Computed values

| Formula | Symmetry | Functional | Result |
|---|---|---|---|
| SbAs3 | R3m | r2SCAN+rVV10 | Sb 5s partial density of states at the Fermi level per eV per Sb atom 0.019; Sb 5p partial density of states at the Fermi level per eV per Sb atom 0.057; As 4s partial density of states at the Fermi level per eV per As atom 0.018; As 4p partial density of states at the Fermi level per eV per As atom 0.074 |
| monoclinic PuK2SbS4 | #10 | r2SCAN+rVV10 shifted to the HSE06 gap | computed E_onset − Eg 0.41 eV; direct absorption onset at α = 10 μm⁻¹ 3.06 eV; direct absorption coefficient at 589 nm 0.015 per μm; ideal solar cell efficiency for a 0.5 μm thick absorber with direct absorption only 11.3 % |
| Sr3Ta2O8 | C2/c | r2SCAN meta-GGA | band gap pressure coefficient -3.4 meV/GPa; computed dE_g/d ln V 0.31 eV; computed logarithmic volume derivative of the minimum direct bandgap 0.39 eV; bulk modulus of elasticity 91.7 GPa |
| Ta3Mo2Mn | Cmmm | r2SCAN meta-GGA | plasma frequency 5.94 eV; root-mean-square Fermi velocity 6.13 ×10⁵ m/s; ρ·λ 9.10 ×10⁻¹⁶ Ω m²; min. plasma freq. 5.53 eV; ωp,max 6.31 eV; ρλ product along the best axis 8.49 ×10⁻¹⁶ Ω m² |